Computed values

carbon-doped oxide (SiCOH) with one CH3 per Si (amorphous Si₂₂C₂₂O₃₃H₆₆ model), reaction Si-CH3 + H2S → Si-SH + CH4 of one molecule with one Si-CH3 bond, 3 typical bonds, averaged
functional: PBE0-D3(BJ) on r2SCAN+rVV10 geometries
remark: the same calculation in r2SCAN+rVV10 missed its lab check on reaction energies; the glass is a bond-switching model
reaction energy (relative to the gas-phase molecule and pristine glass, by-product in the gas phase, negative if exothermic): -0.69 eV

otherwise hydrogen-covered germanium (001)-(2×1) surface, reaction GeH3CH3(g) → GeH2CH3* + H* (dissociative adsorption) at the two atoms of one dimer (bare Ge and bare Ge), 2.56 nm² slab cell
functional: transition-state theory on HSE06-D3(BJ)//r2SCAN+rVV10 with a ωB97M-V cluster correction
remark: r2SCAN+rVV10 missed its lab check on barriers
log10 r (r in s⁻¹ per free site), from the gas phase at 1 Torr and 300 °C: -0.5
log10 r (r in s⁻¹ per free site), from the gas phase at 1 Torr and 400 °C: -0.1
log10 r (r in s⁻¹ per free site), from the gas phase at 1 Torr and 500 °C: 0.2
log10 k (s⁻¹) for barrier crossing from the adsorbed state, 300 °C: 5.5
log10 k (s⁻¹) for barrier crossing from the adsorbed state, 400 °C: 6.5
log10 k (s⁻¹) for barrier crossing from the adsorbed state, 500 °C: 7.2

cubic GaAs, Si incorporated on the As sublattice neighboring Sn incorporated on the Ga sublattice (Si_As–Sn_Ga), defect charge of 0
functional: r2SCAN
remark: such values missed their lab check, which had only other elements; one k-point can split like atoms by about 0.3 eV
Ga 2p core-electron binding energy shift ΔCEBE referenced to defect-free bulk (initial-state model, mean of 3 atoms at a distance of 3.0 Å from the defect centre): -0.42 eV

β-Si3N4 [P63/m], Al on Si's site next to Si on N's site, on the N site with 3 Si neighbours at a mean 1.73 Å, net spin 0 μB at charge +2 and 1 μB at charge +1
functional: r2SCAN
remark: it has rearranged away from the named sites; one charge is never the lowest (negative U); such barriers missed their lab check, and real ones can be far lower
Marcus barrier for electron capture in charge state +2: 0.85 eV
classical thermal barrier for hole capture from the 1D configuration-coordinate model, starting charge state +1: 0.04 eV
Marcus barrier for valence-band hole capture by the +1 charge state: 0.02 eV

protolytic cleavage of a ligand from ZrCl₄ by CH₃C(O)OH yielding Zr(CH₃C(O)O)Cl₃ and HCl in the gas phase
functional: PW6B95-D3(BJ)//ωB97X-D3(BJ)
remark: the same calculation in ωB97M-V missed its lab check on activation energies
activation enthalpy ΔH‡ at 298 K for the singlet pathway from isolated reactants: 1.8 kJ/mol

IrF₆* → IrF₅* + F* on Ir(111) already carrying 7.8 × 10¹⁴ O adatoms/cm², simulation cell of 1.03 nm² in the surface plane
functional: harmonic transition-state theory on r2SCAN+rVV10//rev-vdW-DF2
remark: the same calculation in rev-vdW-DF2 missed its lab check on clean surfaces' barriers; may be too fast, as any rise to the separated fragments isn't counted
200 °C forward rate constant, log10(k/s⁻¹): 1.3
300 °C forward rate constant, log10(k/s⁻¹): 3.2
400 °C forward rate constant, log10(k/s⁻¹): 4.5
log₁₀ of the reaction probability per gas-surface collision at 300 °C, without blocking by the layer: 0.0

homogeneous gas reaction GaF₃ + GeH₃ → GaF₂ + GeH₃F (abstraction route)
functional: PW6B95-D3(BJ)//ωB97X-D3(BJ)
enthalpy of reaction at 298 K: -27.0 kJ/mol

SiH₄ on Mo₃Si(110) with Si termination and an F precoverage of 17.7 per nm², simulation cell of 1.35 nm² in the surface plane
functional: rev-vdW-DF2
remark: this method missed its lab check on clean surfaces; the surface itself rearranges; it may split as it lands
E_ads (negative if bound): -0.19 eV